Relaxed structures from a DFT study of an O vacancy near the interface of orthorhombic HfO2(100) on amorphous SiO2

They can include metastable forms and reference structures, such as a clean host or a free molecule. Learned potentials proposed many of the starting structures, and made any amorphous part.

A periodic cell (Hf50O173Si37), relaxed in r2SCAN:
260
Lattice="11.2608 0 0 0.0512 11.2991 0 0 0 25.829" pbc="T T T"
O 11.148 10.24 0.023
O 6.701 1.097 0.116
O 2.865 6.024 0.145
O 4.927 7.66 0.219
O 9.269 1.924 0.296
O 0.339 6.777 0.303
O 7.234 8.861 0.265
O 4.856 4.16 0.394
O 2.437 10.926 0.377
Hf 2.397 1.854 0.939
Hf 9.07 4.13 0.943
Hf 1.09 4.971 0.941
Hf 3.542 9.307 1.071
Hf 11.245 8.589 1.171
Hf 6.801 10.712 1.235
Hf 5.876 2.81 1.329
Hf 4.612 5.883 1.274
Hf 10.423 0.627 1.426
Hf 8.193 7.397 1.391
O 8.751 10.721 1.732
O 4.222 1.616 1.765
O 10.861 3.71 1.835
O 6.551 6.2 1.855
O 1.849 8.434 1.869
O 0.946 1.111 2.442
O 7.665 3.339 2.399
O 2.014 3.414 2.417
O 5.316 10.072 2.38
O 9.887 7.921 2.538
O 3.2 5.587 2.636
O 8.854 5.607 2.571
O 4.145 7.902 2.644
O 6.464 1.037 2.693
O 10.997 10.207 2.659
O 0.711 6.133 2.938
O 5.284 4.021 3.009
O 7.477 8.636 2.99
O 3.017 10.693 3.011
O 9.766 1.637 3.105
Hf 4.597 0.535 3.583
Hf 0.261 2.865 3.6
Hf 7.027 5.123 3.628
Hf 2.407 7.319 3.599
Hf 9.233 9.682 3.694
Hf 7.918 1.83 3.993
Hf 3.415 4.085 3.997
Hf 10.26 6.306 4.009
Hf 5.63 8.58 3.951
Hf 1.263 10.859 3.964
O 3.47 1.984 4.431
O 10.296 4.243 4.51
O 5.8 6.517 4.466
O 1.244 8.771 4.487
O 8.05 11.074 4.495
O 0.503 1.311 5.012
O 7.265 3.581 5.032
O 9.522 8.104 5.035
O 5.037 10.342 5.001
O 2.728 5.831 5.087
O 1.66 3.569 5.198
O 8.424 5.833 5.205
O 10.67 10.366 5.227
O 6.136 1.323 5.264
O 3.928 8.072 5.251
O 9.115 2.042 5.74
O 4.645 4.273 5.709
O 0.157 6.539 5.728
O 6.906 8.814 5.679
O 2.446 11.066 5.714
Hf 2.303 1.825 6.245
Hf 0.067 8.639 6.246
Hf 9.063 4.098 6.27
Hf 4.543 6.345 6.263
Hf 6.81 10.887 6.255
Hf 10.324 0.651 6.578
Hf 5.846 2.888 6.621
Hf 1.358 5.151 6.642
Hf 8.064 7.435 6.581
Hf 3.637 9.666 6.603
O 4.109 1.772 7.147
O 6.382 6.228 7.118
O 1.91 8.521 7.109
O 8.641 10.798 7.103
O 10.877 3.991 7.173
O 0.84 1.173 7.594
O 3.13 5.689 7.64
O 9.849 7.977 7.609
O 5.394 10.222 7.628
O 7.618 3.453 7.69
O 8.748 5.691 7.835
O 11.004 10.216 7.793
O 6.483 1.195 7.886
O 1.981 3.415 7.873
O 4.257 7.981 7.883
O 7.473 8.52 8.346
O 9.737 1.754 8.385
O 5.272 3.959 8.41
O 0.761 6.279 8.363
O 3.054 10.776 8.36
Hf 2.485 7.454 8.85
Hf 4.717 0.638 8.933
Hf 0.2 2.874 8.892
Hf 6.918 5.234 8.896
Hf 9.158 9.766 8.858
Hf 10.138 6.514 9.147
Hf 1.21 10.856 9.147
Hf 7.895 1.904 9.287
Hf 3.471 3.922 9.298
Hf 5.668 8.688 9.329
O 1.192 8.792 9.63
O 5.647 6.574 9.738
O 8.02 11.171 9.771
O 3.483 1.928 9.867
O 10.504 4.461 9.915
O 0.551 1.272 10.15
O 2.744 5.795 10.17
O 9.504 8.214 10.205
O 5.105 10.449 10.249
O 10.615 10.449 10.331
O 7.31 3.723 10.371
O 8.416 5.959 10.38
O 1.642 3.472 10.515
O 6.165 1.489 10.566
O 3.856 8.166 10.629
O 9.212 2.261 11.028
O 11.226 6.703 10.99
O 6.937 8.892 11.016
O 4.595 4.259 11.078
O 2.158 10.852 11.114
Hf 1.132 5.21 11.369
Hf 0.086 8.772 11.407
Hf 9.056 4.268 11.453
Hf 4.392 6.342 11.474
Hf 6.795 10.935 11.632
Hf 10.265 0.629 11.702
Hf 2.057 1.581 11.686
Hf 8.166 7.521 11.856
Hf 5.968 3 12.031
O 6.355 6.205 12.145
O 1.741 8.363 12.307
Hf 3.268 9.604 12.31
O 8.534 11.218 12.416
O 10.943 4.124 12.502
O 2.447 5.836 12.775
O 9.812 8.267 12.838
O 3.396 0.729 13.021
O 6.051 1.185 13.043
O 8.817 5.755 12.972
O 10.974 10.396 12.978
O 5.223 10.223 13.079
O 7.602 3.678 13.168
O 1.968 3.175 13.324
O 4.532 7.328 13.335
O 4.623 3.234 13.504
Si 6.08 6.963 13.621
O 7.22 8.07 13.6
Si 4.813 0.381 13.761
Si 0.445 3.676 13.853
Si 10.26 9.343 13.995
Si 7.92 5.007 14.129
O 2.766 9.691 14.268
Si 3.313 3.399 14.359
Si 2.202 5.899 14.421
O 0.768 5.089 14.596
O 6.549 5.751 14.635
O 10.959 2.545 14.671
O 0.232 8.705 14.809
O 3.288 4.869 15.02
O 9.107 9.628 15.096
O 2.272 7.255 15.235
Si 1.808 8.816 15.197
O 4.818 0.601 15.391
O 8.857 4.884 15.443
O 2.93 2.315 15.497
O 0.376 0.256 15.916
Si 11.03 1.737 16.074
Si 4.164 1.741 16.37
O 9.442 7.339 16.394
O 9.49 1.56 16.522
O 5.112 3.067 16.528
Si 9.128 8.933 16.578
Si 9.419 5.756 16.713
O 1.722 9.436 16.72
O 0.574 2.67 17.131
O 10.828 5.081 17.141
Si 0.517 10.441 17.118
O 7.531 3.073 17.323
O 7.706 9.121 17.381
O 10.352 9.671 17.367
Si 8.724 2.134 17.816
Si 6.058 3.535 17.751
O 3.721 1.322 17.879
Si 11.115 3.781 18.074
O 8.577 5.533 18.054
O 6.056 5.109 18.159
O 0.758 0.032 18.448
O 8.117 0.891 18.632
O 9.785 3.034 18.659
Si 7.038 8.88 18.863
O 5.603 2.685 19.047
Si 7.31 5.776 18.985
O 5.431 9.029 19.168
Si 4.286 1.8 19.345
O 0.771 4.217 19.31
O 7.284 7.348 19.263
O 1.278 6.83 19.639
O 7.775 9.898 19.879
Si 0.34 10.904 19.937
Si 8.435 0.04 19.961
O 0.598 9.327 19.957
O 4.738 0.499 20.159
O 10.052 11.171 20.159
Si 1.192 5.368 20.337
O 3.322 2.634 20.369
O 7.49 5.045 20.411
O 3.084 8.652 20.412
Si 1.542 8.173 20.513
Si 4.687 8.74 20.601
O 2.663 5.082 20.909
O 1.056 0.421 21.083
O 7.932 0.887 21.214
O 5.106 4.343 21.17
O 5.221 7.39 21.324
Si 3.598 3.885 21.404
O 0.197 5.457 21.621
Si 4.704 0.139 21.741
Si 6.599 4.602 21.683
O 5.061 9.863 21.716
O 1.01 7.909 22.025
O 7.225 3.243 22.262
O 3.281 0.414 22.386
Si 7.24 1.647 22.418
Si 1.707 0.657 22.528
O 5.758 1.029 22.583
O 6.507 5.741 22.834
Si 0.436 6.581 22.777
Si 5.476 6.994 22.878
O 3.41 3.662 23.005
O 1.413 2.142 23.107
O 4.086 6.681 23.624
O 10.34 6.731 23.635
O 1.217 10.892 23.636
O 6.185 8.196 23.729
O 8.124 1.392 23.757
O 1.61 6.21 23.809
Si 2.525 2.85 24.1
Si 2.811 6.957 24.622
O 3.316 1.738 24.943
O 2.645 8.487 25.119
Si 7.912 1.933 25.24
Si 10.14 6.435 25.233
Si 5.864 8.685 25.218
Si 1.135 11.078 25.223
O 1.876 3.586 25.457
O 10.635 4.787 25.493
O 7.416 3.435 25.587
O 5.191 10.114 25.587
O 0.581 1.249 25.743
O 8.594 5.896 25.792
O 9.641 7.986 25.814

A periodic cell (Hf50O173Si37, charge +1, net moment 1 μB), relaxed in r2SCAN:
260
Lattice="11.2608 0 0 0.0512 11.2991 0 0 0 25.829" pbc="T T T"
O 11.152 10.217 0.034
O 6.707 1.048 0.11
O 2.851 6.005 0.143
O 4.911 7.641 0.212
O 9.263 1.861 0.268
O 0.322 6.74 0.317
O 7.219 8.829 0.278
O 4.85 4.12 0.424
O 2.44 10.911 0.398
Hf 2.405 1.825 0.939
Hf 9.064 4.079 0.928
Hf 1.074 4.931 0.936
Hf 3.528 9.276 1.081
Hf 11.237 8.556 1.171
Hf 6.796 10.678 1.249
Hf 5.878 2.758 1.331
Hf 4.598 5.864 1.26
Hf 10.417 0.591 1.431
Hf 8.184 7.355 1.391
O 4.22 1.566 1.793
O 10.855 3.653 1.837
O 8.748 10.676 1.751
O 6.536 6.156 1.863
O 1.833 8.397 1.895
O 7.667 3.289 2.4
O 2.013 3.367 2.432
O 5.314 10.034 2.406
O 0.938 1.065 2.474
O 9.884 7.873 2.542
O 8.848 5.556 2.566
O 4.14 7.858 2.639
O 6.467 0.99 2.712
O 3.22 5.541 2.652
O 10.988 10.165 2.679
O 0.714 6.072 2.948
O 5.291 3.933 3.044
O 7.475 8.586 3.005
O 9.76 1.587 3.124
O 3.006 10.643 3.051
Hf 4.591 0.487 3.6
Hf 0.259 2.808 3.604
Hf 7.018 5.062 3.618
Hf 2.403 7.271 3.598
Hf 9.229 9.628 3.7
Hf 5.618 8.536 3.949
Hf 7.917 1.772 4.005
Hf 3.414 4.024 3.996
Hf 10.253 6.248 3.997
Hf 1.245 10.81 3.987
O 3.459 1.92 4.481
O 10.28 4.178 4.518
O 5.785 6.462 4.47
O 1.231 8.715 4.505
O 8.048 11.016 4.528
O 7.267 3.518 5.043
O 9.52 8.043 5.037
O 5.024 10.287 5.024
O 0.486 1.265 5.073
O 2.727 5.772 5.105
O 1.65 3.511 5.199
O 8.414 5.773 5.194
O 3.909 8.024 5.237
O 6.13 1.257 5.292
O 10.658 10.308 5.274
O 4.643 4.21 5.72
O 0.143 6.466 5.732
O 6.899 8.757 5.689
O 9.104 1.964 5.785
O 2.409 11.009 5.756
Hf 4.548 6.294 6.236
Hf 2.272 1.769 6.272
Hf 9.056 4.032 6.258
Hf 0.064 8.563 6.259
Hf 6.812 10.815 6.262
Hf 10.313 0.579 6.635
Hf 5.831 2.829 6.623
Hf 1.349 5.08 6.628
Hf 8.075 7.37 6.561
Hf 3.601 9.604 6.603
O 6.381 6.178 7.103
O 1.901 8.428 7.117
O 4.097 1.697 7.19
O 10.876 3.915 7.179
O 8.634 10.723 7.169
O 9.85 7.887 7.617
O 5.362 10.166 7.639
O 0.824 1.103 7.714
O 7.6 3.389 7.698
O 3.145 5.593 7.67
O 8.731 5.623 7.81
O 4.252 7.901 7.838
O 6.492 1.099 7.925
O 1.984 3.334 7.856
O 11.007 10.139 7.864
O 7.482 8.48 8.332
O 5.253 3.897 8.404
O 0.757 6.188 8.361
O 3.012 10.72 8.399
O 9.718 1.679 8.464
Hf 2.5 7.361 8.848
Hf 4.698 0.58 8.911
Hf 0.157 2.82 8.91
Hf 6.906 5.185 8.879
Hf 9.191 9.638 8.863
Hf 10.146 6.309 9.14
Hf 3.433 4.01 9.242
Hf 7.85 1.908 9.304
Hf 5.659 8.615 9.262
Hf 1.193 10.805 9.27
O 5.614 6.517 9.677
O 1.254 8.72 9.658
O 10.225 4.263 9.811
O 8.256 11.194 9.94
O 3.485 1.907 9.961
O 2.712 5.747 10.214
O 9.573 8.033 10.176
O 5.09 10.367 10.221
O 0.475 1.24 10.41
O 1.577 3.482 10.409
O 7.23 3.695 10.369
O 8.345 5.939 10.398
O 10.657 10.233 10.427
O 6.106 1.413 10.54
O 3.826 8.114 10.552
O 6.952 8.875 10.92
O 4.577 4.24 11.046
O 0.03 6.42 11.059
O 8.977 2.189 11.19
O 2.28 10.858 11.152
Hf 0.139 8.441 11.348
Hf 4.415 6.34 11.432
Hf 2.252 1.639 11.51
Hf 8.957 4.266 11.478
Hf 9.763 0.376 11.581
Hf 6.621 10.895 11.61
Hf 1.283 4.977 11.714
Hf 8.207 7.592 11.849
Hf 5.927 3.025 12.066
O 6.348 6.361 12.128
Hf 3.323 9.484 12.332
O 10.797 3.923 12.425
O 1.732 8.327 12.397
O 8.328 10.879 12.521
O 2.758 5.941 12.76
O 9.859 8.593 12.757
O 3.526 0.994 12.943
O 2.188 3.295 12.898
O 8.8 5.869 13.018
O 6.124 1.235 13.061
O 5.177 10.327 13.076
O 7.498 3.847 13.178
O 4.548 7.669 13.18
O 10.805 11.006 13.199
O 7.253 8.248 13.54
O 4.718 3.449 13.587
Si 6.054 7.209 13.551
Si 4.837 0.502 13.774
O 0.695 5.433 13.967
Si 10.242 9.681 13.969
Si 10.911 4.115 14.069
Si 7.781 5.188 14.142
Si 3.231 3.451 14.186
O 2.789 9.819 14.239
Si 2.216 6.038 14.325
O 0.158 2.668 14.602
O 6.415 5.991 14.587
O 0.244 8.977 14.691
O 2.988 4.836 15.032
O 9.088 9.745 15.105
O 2.233 7.378 15.162
Si 1.792 8.962 15.161
O 2.928 2.343 15.337
O 4.84 0.702 15.389
O 8.578 5.071 15.543
O 0.454 0.353 15.944
Si 11.211 1.875 16.01
O 9.614 1.833 16.326
Si 4.136 1.881 16.309
O 9.476 7.434 16.393
O 5.089 3.195 16.515
Si 9.134 9.028 16.568
Si 9.376 5.861 16.733
O 1.714 9.504 16.706
O 10.798 5.074 16.917
O 0.698 2.76 17.146
Si 0.53 10.531 17.136
O 7.536 3.076 17.277
O 7.706 9.174 17.365
O 10.359 9.766 17.353
Si 8.812 2.207 17.684
Si 6.085 3.584 17.732
O 3.668 1.455 17.812
Si 11.146 3.872 17.996
O 6.168 5.157 18.149
O 8.712 5.634 18.168
O 0.745 0.094 18.484
O 8.329 0.885 18.46
O 9.825 3.115 18.576
Si 7.037 8.948 18.849
O 5.601 2.725 19.015
Si 7.372 5.847 19.027
O 5.423 9.055 19.14
O 0.755 4.392 19.221
Si 4.255 1.868 19.291
O 7.315 7.425 19.276
O 1.335 6.92 19.653
O 7.736 10.026 19.831
Si 8.463 0.137 19.886
O 0.586 9.375 19.983
Si 0.328 10.951 19.971
O 4.661 0.533 20.081
O 10.044 11.201 20.241
O 3.317 2.693 20.347
Si 1.204 5.454 20.323
O 7.504 5.123 20.456
O 3.086 8.763 20.452
Si 1.555 8.25 20.551
Si 4.696 8.799 20.587
O 2.65 5.113 20.925
O 7.904 1.091 21.046
O 1.065 0.458 21.107
O 5.112 4.379 21.172
O 5.196 7.439 21.316
Si 3.601 3.92 21.403
O 0.184 5.521 21.588
Si 4.705 0.194 21.67
Si 6.596 4.663 21.707
O 5.128 9.932 21.667
O 1.016 7.952 22.058
Si 7.245 1.725 22.347
O 7.242 3.327 22.314
O 3.302 0.425 22.383
Si 1.73 0.661 22.545
O 5.757 1.117 22.474
Si 0.424 6.609 22.774
O 6.475 5.799 22.857
Si 5.441 7.045 22.869
O 3.419 3.672 23.006
O 1.431 2.137 23.141
O 4.051 6.72 23.615
O 10.327 6.721 23.64
O 1.247 10.884 23.649
O 8.094 1.377 23.699
O 6.147 8.247 23.722
O 1.585 6.208 23.814
Si 2.555 2.85 24.109
Si 2.784 6.953 24.625
O 3.349 1.742 24.961
Si 7.904 1.885 25.203
Si 10.129 6.404 25.232
O 2.604 8.475 25.154
Si 5.848 8.68 25.227
Si 1.143 11.056 25.233
O 1.887 3.566 25.47
O 10.628 4.751 25.492
O 7.413 3.384 25.584
O 5.174 10.099 25.626
O 0.589 1.225 25.766
O 8.587 5.857 25.794
O 9.628 7.954 25.821

A periodic cell (Hf50O173Si37, charge +1, net moment 1 μB), relaxed in r2SCAN:
260
Lattice="11.2608 0 0 0.0512 11.2991 0 0 0 25.829" pbc="T T T"
O 11.155 10.217 0.036
O 6.707 1.06 0.129
O 2.864 6.003 0.141
O 4.932 7.637 0.206
O 9.27 1.878 0.286
O 0.338 6.744 0.313
O 7.236 8.83 0.267
O 4.852 4.118 0.424
O 2.445 10.904 0.389
Hf 2.411 1.825 0.939
Hf 9.077 4.089 0.939
Hf 1.09 4.938 0.941
Hf 3.543 9.272 1.063
Hf 11.25 8.558 1.172
Hf 6.806 10.676 1.244
Hf 5.885 2.768 1.343
Hf 4.613 5.864 1.258
Hf 10.427 0.595 1.432
Hf 8.196 7.36 1.389
O 8.759 10.685 1.747
O 4.227 1.573 1.787
O 10.868 3.665 1.845
O 6.552 6.157 1.861
O 1.851 8.398 1.882
O 7.681 3.295 2.41
O 2.025 3.373 2.434
O 5.319 10.038 2.391
O 0.95 1.073 2.47
O 9.895 7.88 2.542
O 3.23 5.546 2.647
O 8.863 5.564 2.572
O 4.156 7.861 2.631
O 6.475 0.994 2.714
O 11.004 10.17 2.671
O 0.727 6.085 2.947
O 5.303 3.946 3.045
O 7.485 8.601 2.992
O 3.017 10.652 3.042
O 9.777 1.594 3.125
Hf 4.598 0.494 3.592
Hf 0.274 2.817 3.604
Hf 7.036 5.072 3.622
Hf 2.419 7.279 3.594
Hf 9.244 9.638 3.693
Hf 5.632 8.543 3.938
Hf 7.931 1.782 4.001
Hf 3.427 4.034 3.996
Hf 10.271 6.259 4.003
Hf 1.261 10.82 3.98
O 3.473 1.932 4.474
O 10.305 4.19 4.525
O 5.807 6.473 4.467
O 1.247 8.726 4.497
O 8.065 11.026 4.516
O 7.284 3.53 5.045
O 9.539 8.056 5.036
O 5.043 10.294 5.007
O 0.504 1.275 5.069
O 2.74 5.78 5.099
O 1.667 3.52 5.208
O 8.434 5.783 5.199
O 3.929 8.027 5.228
O 6.148 1.269 5.29
O 10.669 10.325 5.253
O 4.666 4.224 5.715
O 0.158 6.477 5.738
O 6.924 8.768 5.674
O 2.428 11.021 5.745
O 9.121 1.979 5.777
Hf 4.565 6.303 6.233
Hf 6.833 10.824 6.246
Hf 2.289 1.78 6.27
Hf 9.084 4.04 6.262
Hf 0.08 8.589 6.25
Hf 10.335 0.593 6.623
Hf 5.863 2.844 6.612
Hf 1.364 5.091 6.635
Hf 8.089 7.385 6.556
Hf 3.625 9.614 6.589
O 6.401 6.202 7.106
O 1.922 8.43 7.096
O 4.115 1.723 7.176
O 10.895 3.923 7.2
O 8.646 10.751 7.161
O 9.869 7.907 7.614
O 5.398 10.165 7.611
O 0.833 1.127 7.706
O 7.628 3.403 7.696
O 3.164 5.608 7.655
O 8.758 5.635 7.815
O 4.275 7.915 7.842
O 11.027 10.161 7.825
O 6.507 1.117 7.925
O 2.007 3.347 7.872
O 7.503 8.495 8.335
O 5.298 3.932 8.384
O 0.778 6.201 8.369
O 3.054 10.697 8.363
O 9.735 1.707 8.459
Hf 2.51 7.395 8.824
Hf 9.224 9.669 8.844
Hf 4.714 0.575 8.875
Hf 0.187 2.807 8.924
Hf 6.934 5.206 8.876
Hf 10.155 6.367 9.13
Hf 3.494 3.999 9.222
Hf 7.868 1.917 9.303
Hf 5.685 8.629 9.265
Hf 1.233 10.847 9.275
O 5.643 6.536 9.701
O 1.262 8.715 9.653
O 10.368 4.322 9.873
O 8.29 11.203 9.946
O 3.696 1.988 9.97
O 2.736 5.76 10.178
O 9.563 8.078 10.182
O 5.117 10.389 10.196
O 1.68 3.434 10.444
O 7.261 3.717 10.362
O 8.386 5.941 10.386
O 10.667 10.266 10.382
O 0.327 1.289 10.533
O 6.194 1.417 10.574
O 3.841 8.11 10.587
O 6.939 8.876 10.948
O 4.612 4.285 11.036
O 11.275 6.515 11.028
O 9 2.223 11.19
O 2.227 10.726 11.189
Hf 2.263 1.489 11.309
Hf 4.433 6.33 11.448
Hf 0.138 8.546 11.35
Hf 9.005 4.272 11.483
Hf 1.261 5.085 11.499
Hf 9.764 0.394 11.557
Hf 6.611 10.898 11.645
Hf 8.204 7.583 11.847
Hf 5.942 3.018 12.027
O 6.36 6.314 12.151
O 10.883 3.994 12.443
O 1.698 8.258 12.429
Hf 3.294 9.402 12.355
O 8.308 10.937 12.55
O 2.633 5.889 12.759
O 9.83 8.566 12.759
O 3.419 1.041 12.937
O 8.829 5.844 12.978
O 6.033 1.247 13.071
O 5.101 10.338 13.055
O 10.822 10.925 13.141
O 1.909 3.368 13.245
O 7.524 3.809 13.162
O 4.546 7.558 13.247
O 4.619 3.439 13.498
Si 6.08 7.135 13.59
O 7.238 8.218 13.55
Si 4.725 0.514 13.745
Si 0.396 3.794 13.846
Si 10.219 9.652 13.967
Si 7.868 5.133 14.123
O 2.761 9.804 14.248
Si 3.261 3.504 14.302
O 0.673 5.325 14.34
Si 2.19 6.026 14.372
O 6.523 5.935 14.627
O 11.042 2.599 14.659
O 0.213 8.955 14.709
O 3.14 4.935 15.066
O 9.068 9.74 15.106
O 2.219 7.384 15.173
Si 1.763 8.954 15.17
O 4.723 0.68 15.371
O 2.873 2.4 15.42
O 8.799 4.955 15.43
O 0.371 0.32 15.947
Si 11.039 1.803 16.078
Si 4.083 1.839 16.344
O 9.444 7.404 16.34
O 9.481 1.673 16.467
O 5.053 3.147 16.508
Si 9.108 8.993 16.556
Si 9.399 5.827 16.689
O 1.693 9.498 16.712
O 0.576 2.735 17.134
O 10.813 5.125 17.067
Si 0.49 10.497 17.141
O 7.484 3.111 17.297
O 7.683 9.14 17.361
O 10.329 9.717 17.364
Si 6.017 3.584 17.733
O 3.632 1.415 17.846
Si 8.705 2.201 17.78
O 8.575 5.606 18.038
Si 11.095 3.853 18.052
O 6.047 5.158 18.141
O 0.729 0.071 18.477
O 8.145 0.931 18.584
O 9.756 3.114 18.622
Si 7.012 8.913 18.845
O 5.55 2.723 19.017
Si 7.3 5.821 18.975
O 5.402 9.045 19.14
Si 4.227 1.847 19.319
O 0.75 4.293 19.28
O 7.273 7.389 19.273
O 1.29 6.876 19.646
O 7.731 9.959 19.845
Si 8.412 0.089 19.932
O 0.566 9.352 19.976
Si 0.305 10.929 19.961
O 4.672 0.527 20.109
O 10.018 11.191 20.177
Si 1.189 5.412 20.334
O 3.285 2.669 20.37
O 7.475 5.064 20.387
O 3.064 8.721 20.427
Si 1.531 8.215 20.532
Si 4.672 8.779 20.584
O 2.65 5.109 20.922
O 1.02 0.442 21.108
O 7.895 0.959 21.163
O 5.096 4.352 21.174
O 5.186 7.423 21.311
Si 3.584 3.908 21.411
O 0.182 5.487 21.608
Si 4.685 0.175 21.696
Si 6.594 4.63 21.67
O 5.088 9.909 21.677
O 1.006 7.93 22.045
O 7.235 3.289 22.274
O 3.268 0.411 22.373
Si 7.217 1.691 22.393
Si 1.699 0.654 22.54
O 5.722 1.097 22.526
O 6.501 5.779 22.81
Si 0.429 6.592 22.777
Si 5.459 7.02 22.857
O 3.4 3.668 23.012
O 1.41 2.133 23.137
O 4.079 6.685 23.618
O 10.335 6.715 23.644
O 1.224 10.878 23.648
O 8.084 1.385 23.737
O 6.168 8.22 23.713
O 1.6 6.203 23.809
Si 2.536 2.84 24.108
Si 2.805 6.941 24.617
O 3.332 1.728 24.951
O 2.635 8.467 25.134
Si 7.906 1.899 25.233
Si 10.141 6.404 25.236
Si 5.867 8.672 25.213
Si 1.143 11.055 25.232
O 1.886 3.562 25.473
O 10.639 4.754 25.499
O 7.415 3.399 25.603
O 5.193 10.094 25.606
O 0.591 1.224 25.766
O 8.598 5.861 25.796
O 9.642 7.956 25.823
